SiO2(101) (α-cristobalite, 4.9 single silanols/nm²), band of the rock of CH3 bonded to C (mixed with the C-C stretch of CH3 bonded to C; symmetric N-C stretch of CH2 bonded to C and N; the 3rd highest in wavenumber of 7 such; one mode per cell) at the reacting site after the step O-H* + Hf(NEt2)4 → O-Hf(NEt2)3* + HNEt2, 1.6 nm² supercell by r2SCAN+rVV10 (remark: such values missed their lab check in r2SCAN+rVV10; the product may have lower forms) → harmonic frequency ω 891 cm^-1